First-principles data

ωB97M-V//r2SCAN+rVV10 gives the etch step (*N)2SiF2 + HF(g) + HF(g) → (*N)SiF3 + *NH + HF(g) (HF breaking the Si-N back bond, with a second HF as the proton's relay; once the site has reacted with 1 HF; the site also has a dative bond to *NH2) on beta-Si3N4 (0001) surface bearing 6.0 NH2 and 6.0 NH per nm² (1.50 nm^2 surface supercell) (remark: not checked against measurements; a better way to the gas may need less) an E_des of the gaseous product of 0.51 eV.